DFT results

Task: estimate the TASK result for Ti6CoGa2 (P-62m).
Answer: density of states within about 0.2 eV of the Fermi level 1.078 states/eV per atom

Task: estimate the hybrid DFT (HSE06) result for beryllium mercury selenide (Be$_2$HgSe$_3$) (Cc).
Answer: density 6.174 g/cm³, mean distance to the nearest neighbour 2.291 Å, lattice constant a 6.677 Å, lattice constant b 11.67 Å, lattice constant c 6.619 Å and β of the conventional cell 108.2 °

Task: estimate the DFT-PBEsol result for titanium nickel boride (TiNi$_2$B$_4$) (Immm).
Answer: density 6.105 g/cm³, mean distance to the nearest neighbour 1.915 Å, lattice constant a 2.981 Å, lattice constant b 3.075 Å, lattice constant c 12.37 Å and mean distance from the Ni site to its 7 nearest neighbours 2.163 Å

Q: What does DFT-PBEsol give for cobalt palladium nitride (CoPdN$_3$) (R3c) (using the CoPdO$_3$ cell parameters)?
A: The density of states within about 0.2 eV of the Fermi level is 0.540 states/eV per atom.

Q: What does hybrid DFT (HSE06) give for Co2Pt2NiAl5 (Amm2) (+1.2% uniaxial strain along [010])?
A: The calculated band gap is 0.00 eV.

Q: What does DFT-PBEsol give for MnCr2SiSe6 (R3) (+2% biaxial strain in the (0001) plane)?
A: The density of states within about 0.2 eV of the Fermi level is 0.388 states/eV per atom, the spin polarisation near the Fermi level is 54.85 %, the largest spin moment on one atom is 3.561 μB, the energy relative to the unstrained cell is 6.000 meV/atom and the mean in-plane stress, positive in tension is 2.450 GPa.

Q: What does DFT (r2SCAN) give for a sheet of As2Se3 (+2.4% biaxial strain in its plane)?
A: The energy relative to the unstrained cell is 5.900 meV/atom and the mean in-plane stress, positive in tension is 1.067 N/m.

Task: estimate the r²SCAN+SOC result for ordered NbMo$_{2.5}$W$_{2.5}$ (P2/c) (biaxially strained by -0.5% in the (001) plane).
Answer: density of states within about 0.4 eV of the Fermi level 0.448 states/eV per atom

Task: estimate the WC result for ruthenium platinum phosphide (RuPtP) (F-43m).
Answer: density of states within about 0.2 eV of the Fermi level 0.349 states/eV per atom and mean Fermi velocity 8.340 10⁵ m/s

Q: What does vdW-DF3-opt2 give for intermetallic ScZr$_4$TiPb$_4$ (P4/m)?
A: The formation energy is -0.17 eV/atom.

Task: estimate the DFT-PBEsol result for Na$_2$CN$_2$ (disodium cyanamide) (C2/m).
Answer: volume 12.9 Å³/atom

Task: estimate the vdW-DF2 result for intermetallic V$_3$Mo$_2$Cr$_4$ (P-3m1) (shear strain of +4.5% between the [1-100] and [11-20] directions).
Answer: density of states within about 0.2 eV of the Fermi level 0.606 states/eV per atom